{"compound": "Ni2 O6 Sr1 Te1", "space_group": "R3, #146", "system": "calculated at 600 K", "method": "r2SCAN+U", "median free path (heat carriers) [nm]": 21, "median speed (heat carriers) [km/s]": 3.2, "median lifetime (heat carriers) [ps]": 5.4}
{"compound": "Cu2 Ge1 S2 Se2 Zn1", "space_group": "Fmm2, #42", "system": "calculated at 600 K", "method": "r²SCAN", "median free path (heat carriers) [nm]": 64, "median speed (heat carriers) [km/s]": 2.5, "median lifetime (heat carriers) [ps]": 22}
{"compound": "CeSi3N5", "space_group": "P212121", "system": "at 600 K", "method": "r²SCAN", "median free path (heat carriers) [nm]": 47, "median speed (heat carriers) [km/s]": 3.4, "median lifetime (heat carriers) [ps]": 12}
{"compound": "As1 Ba2 Bi1 Mg1", "space_group": "Cmc2_1, #36", "system": "calculated at 300 K", "method": "r2SCAN+rVV10", "median free path (heat carriers) [nm]": 27, "median speed (heat carriers) [km/s]": 1.5, "median lifetime (heat carriers) [ps]": 17}
{"compound": "Pt6 Si5", "space_group": "P2_1/m, #11", "system": "calculated at 600 K", "method": "r²SCAN", "median free path (heat carriers) [nm]": 14, "median speed (heat carriers) [km/s]": 2.1, "median lifetime (heat carriers) [ps]": 6.0}
{"compound": "Ge2 Se3", "space_group": "R-3m, #166", "system": "calculated at 600 K", "method": "r2SCAN+rVV10", "median free path (heat carriers) [nm]": 4.5, "median speed (heat carriers) [km/s]": 2.1, "median lifetime (heat carriers) [ps]": 2.2}
{"compound": "Ni1 O4 Ta1", "space_group": "I4_1md, #109", "system": "calculated at 600 K", "method": "r2SCAN+U", "median free path (heat carriers) [nm]": 18, "median speed (heat carriers) [km/s]": 2.7, "median lifetime (heat carriers) [ps]": 5.5}
{"compound": "WMoSe3S", "space_group": "P-6m2", "system": "at 300 K", "method": "r2SCAN+rVV10", "median free path (heat carriers) [nm]": 190, "median speed (heat carriers) [km/s]": 2.8, "median lifetime (heat carriers) [ps]": 53}